We ran LAK + Landauer transport on the bcc Mo(110) / 3 atomic planes of Ta-terminated rock-salt TaN(111) / CsCl-type NiAl(110) junction (bottom-to-top order, 6:5:4 commensurate interface supercell (surface cells per layer), max. strain 3.6%, layer-to-layer twist of close-packed rows 19°, then 25°) (remark: the same calculation in r2SCAN missed its lab check on sharp joins of pure metals; an idealized interface) and found that its specific resistance is 2.18 fΩ m², its mean electron reflection probability (incident from the lower Mo) is 70.3 %, its mean electron reflection probability (incident from the upper NiAl) is 69.6 % and its Landauer conductance per area is 0.3213 ×10¹⁵ S/m².
When the MnP-type NiSi(010) / 7 H atoms per nm² / MnP-type NiSi(010) junction (listed from the bottom up, close-packed rows parallel) is calculated with r2SCAN + Landauer transport (remark: this method missed its lab check on sharp joins of pure metals; an idealized interface; a lower structure may exist), the specific resistance is 0.408 fΩ m², the mean electron reflection probability is 18.5 % and the Landauer conductance per area is 0.4542 ×10¹⁵ S/m².
We ran PBEsol + Landauer transport on the Σ39 (752)[-111] symmetric tilt grain boundary in fcc Al (remark: the same calculation in r2SCAN missed its lab check) and found that its specific resistance is 0.329 fΩ m², its mean electron reflection probability is 32.6 % and its Landauer conductance per area is 0.9914 ×10¹⁵ S/m².
When the bcc W(110) / 2 atomic planes of rock-salt TiN(001) / bcc W(110) junction (listed from the bottom up, matched at 15:12:15 surface cells, strained by up to 2.2%, each crystal's close-packed rows turned from the last one's by 8° then 8°) is calculated with r2SCAN + Landauer transport (remark: this method missed its lab check on sharp joins of pure metals; an idealized interface), the specific resistance is 2.21 fΩ m², the mean electron reflection probability is 63.8 % and the Landauer conductance per area is 0.2889 ×10¹⁵ S/m².
We ran PBEsol + Landauer transport on the bcc Mo(110) / 3 atomic planes of Ta-terminated rock-salt TaN(111) / fcc Cu(111) junction (bottom-to-top order, 10:9:12 commensurate interface supercell (surface cells per layer), max. strain 3.8%, layer-to-layer twist of close-packed rows 0°, then 29°) (remark: the same calculation in r2SCAN missed its lab check on sharp joins of pure metals; an idealized interface) and found that its specific resistance is 2.03 fΩ m², its mean electron reflection probability (incident from the lower Mo) is 71.2 %, its mean electron reflection probability (incident from the upper Cu) is 68.9 % and its Landauer conductance per area is 0.3451 ×10¹⁵ S/m².
When the D023 Al3Zr(114) / 7.7 Cl atoms per nm² / D023 Al3Zr(114) junction (listed from the bottom up, close-packed rows parallel, the two leads twinned) is calculated with PBEsol + Landauer transport (remark: the same calculation in r2SCAN missed its lab check on sharp joins of pure metals; an idealized interface; a lower structure may exist), the specific resistance is 7.22 fΩ m², the mean electron reflection probability is 73.6 % and the Landauer conductance per area is 0.1019 ×10¹⁵ S/m².
When the Σ3 (552)/(112)[1-10] asymmetric tilt grain boundary in fcc Ir is calculated with LAK + Landauer transport (remark: the same calculation in r2SCAN missed its lab check), the specific resistance is 0.243 fΩ m², the mean electron reflection probability (incident from the (552) grain) is 31.9 %, the mean electron reflection probability (incident from the (112) grain) is 32.6 % and the Landauer conductance per area is 1.326 ×10¹⁵ S/m².
We ran PBEsol + Landauer transport on two hcp ruthenium(0001) electrodes joined by 7 fluorine atoms per square nanometre (bottom-up layer sequence, 0° between close-packed rows) (remark: the same calculation in r2SCAN missed its lab check on sharp joins of pure metals; an idealized interface) and found that its specific resistance is 0.642 fΩ m², its mean electron reflection probability is 52.0 % and its Landauer conductance per area is 0.8103 ×10¹⁵ S/m².